O vacancy near the interface of orthorhombic Hf₀.₅Zr₀.₅O₂(100) on amorphous SiO₂, depth 5.9 Å into o-Hf₀.₅Zr₀.₅O₂ measured from interface 1, 1 Hf + 2 Zr coordination / TASK (remark: one site in one model; shallow levels aren't counted) / favored charge state at E_F = E_V of orthorhombic Hf₀.₅Zr₀.₅O₂: 2 e / stable charge state with the Fermi level at the CBM of orthorhombic Hf₀.₅Zr₀.₅O₂: -2 e